Calculated properties

[transition-state theory on r²SCAN+rVV10 (no better than guessing on published processes)] pair of bare Ru(0001) and, as its reference, amorphous SiO2 with 4.1 OH/nm², initial uptake of MoCl5 after the inhibitor 3-hexyne (100 Pa; a full layer wherever it stays), precursor at 10 Pa (remark: this method missed its lab check on sticking probabilities; first steps on ideal surfaces, not a film's selectivity; one patch of a glass that a learned potential made; the limits are for a further step that takes 1 s or no time; the slab has a lower form; this approach missed its lab check on selectivity; uptake on Ru(0001) is rough; uptake on SiO2 may be too low): lower limit of log_10[R_uptake(Ru(0001))/R_uptake(SiO2)] at 400 °C = -2.7, lower limit of log_10[R_uptake(Ru(0001))/R_uptake(SiO2)] at 550 °C = -4.7, upper end of the range of log10(rate on Ru(0001) / rate on SiO2) for uptake at 400 °C = 1.8, upper end of the range of log10(rate on Ru(0001) / rate on SiO2) for uptake at 550 °C = 2.1